DFT results

## HfSSe (space group P21/m), sheet, 1 layer
r2SCAN+D3(BJ) results
calculated band gap E_g: 1.12 eV

## orthorhombic TaWSe4 (space group Pmma, #51), 2D form, 2 layers thick
MS-B86bl results
calculated band gap E_g: 0.00 eV

## tetragonal CoPd3 (space group P4/mmm, #123), (110)-oriented surface, 5.7-Å-thick slab
HSE12s results
calculated band gap E_g: 0.00 eV

## Ca2CdI6 (space group C2/m), sheet, 3 layers
r2SCAN+D3(BJ)-ATM results
calculated band gap E_g: 3.16 eV

## tetragonal CeNi2Si2 (space group I4/mmm, #139), (100)-oriented surface, 4.0-Å-thick slab
HISS results
calculated band gap E_g: 0.00 eV
measured: bulk CeNi2Si2 (I4/mmm): band gap = 0 eV (a metal, no gap)

## TiSbTe (space group Immm), (100) surface, 11.1 Å film
HSE06 results
calculated band gap E_g: 0.00 eV

## tetragonal AgLiCdSiSe4 (space group I-4, #82)
optB86b-vdW results
calculated band gap E_g: 1.04 eV

## MgZnGeO4 (space group Imma)
DD-r2SCANH results
calculated band gap E_g: 5.10 eV